Computed values

MoVS3Se (Pmm2), neutral vanadium vacancy (Vac_V) (next to 2 S and 4 Se), pure-element reservoirs, 24-atom supercell by r²SCAN (remark: doubtful: it includes the strain energy of another functional's geometry) => formation energy 5.15 eV
TaVMo8Si6 (C2), neutral Si vacancy (next to 8 Mo, 1 Ta and 1 V), 32-atom cell, from the pure elements by PET-OMat-S (machine-learned potential) => formation energy 3.34 eV
ZrNbW4 (F-43m), neutral Zr vacancy (VZr), pure-element reservoirs, 24-atom supercell by HSE06 (remark: doubtful: it includes the strain energy of another functional's geometry) => formation energy 6.31 eV
Ta7NbC8 (P2/m), neutral Ta vacancy (VTa) (site 3 of 5), pure-element reservoirs, 32-atom supercell by r2SCAN-L (remark: doubtful: it includes the strain energy of another functional's geometry) => formation energy 3.76 eV
Cd2Zn4S3Se3 (P3m1), neutral Zn vacancy (VZn) (site 4 of 4), pure-element reservoirs, 48-atom supercell by r2SCAN+D4 (remark: doubtful: it includes the strain energy of another functional's geometry) => formation energy 3.60 eV
Nb5Mn (P4/mmm), neutral Nb vacancy (VNb) (next to 4 Mn and 10 Nb), 24-atom host supercell, Nb-rich regime by r²SCAN => formation energy 3.74 eV
Hf7ZrN8 (P-1), neutral Hf vacancy (site 1 of 4), 32-atom cell, from the pure elements by PET-OMAD-S (machine-learned potential) => formation energy 2.30 eV
Ti6Ga2C (P-62m), neutral C-on-Ga antisite defect (CGa), pure-element reservoirs, 27-atom supercell by HSE06 (remark: doubtful: it includes the strain energy of another functional's geometry) => formation energy 1.63 eV
Fe3Sn7 (Im-3m), neutral B interstitial, 40-atom cell, Fe-rich by HSE06 (remark: doubtful: it includes the strain energy of another functional's geometry) => formation energy 0.97 eV
Ta3Nb3AsP5 (Cm), neutral Ta vacancy (VTa) (site 1 of 3), pure-element reservoirs, 36-atom supercell by MACE-MPA-0 (machine-learned potential) => formation energy 2.46 eV
quadruple perovskite Fe4Cu3CdO12, neutral Cu-on-Fe antisite defect (CuFe), pure-element reservoirs, 40-atom supercell by r2SCAN+rVV10 (remark: doubtful: it includes the strain energy of another functional's geometry) => formation energy 2.64 eV
Ti3Ta2Nb2N7 (Cm), neutral N vacancy (VN) (next to 3 Nb, 2 Ta and 1 Ti), pure-element reservoirs, 42-atom supercell by HSE06 (remark: doubtful: it includes the strain energy of another functional's geometry) => formation energy 3.87 eV
SrGaSi (I41md), neutral C interstitial, 30-atom cell, from the pure elements by HSE06 (remark: doubtful: it includes the strain energy of another functional's geometry) => formation energy 2.05 eV
Y2Sc3AlN6 (Pm), neutral N vacancy (site 3 of 6), 24-atom cell, from the pure elements by PET-MAD-S 1.6 (machine-learned potential) => formation energy 4.27 eV
K2BeGeTe4 (I-4), neutral Te vacancy, 32-atom cell, from the pure elements by HSE06 => formation energy 1.18 eV
TiWB2 (Amm2), neutral W-on-Ti antisite defect (WTi), pure-element reservoirs, 28-atom supercell by MS-B86bl (remark: doubtful: it includes the strain energy of another functional's geometry) => formation energy 1.40 eV